r2SCAN + SOC run on LiIn₂GaF₆ in Fm3̄m, #225 finished: valence spin splitting = 0.00 meV, valence spin splitting coefficient α = 0.00 eV Å, conduction spin splitting = 0.00 meV, conduction spin splitting coefficient α = 0.00 eV Å
DFT (r2SCAN) run on YIr₃Zn₂ in P6/mmm, #191 finished: mean Bader basin volume (Y) = 15.3 Å³, mean Bader basin volume (Ir) = 20.8 Å³, mean Bader basin volume (Zn) = 11.5 Å³